Calculated properties

Calculations on 2H-copper(I) gallium oxide in P6₃/mmc with DFT (r2SCAN) (remark: doubtful) yield a hole effective mass (harmonic mean over directions) of 3.453 mₑ. Calculations on a freestanding sheet of gallium monosulfide (GaS) (2L, θ = 180°, S atop S) with MS2 yield an electron affinity of 3.84 eV.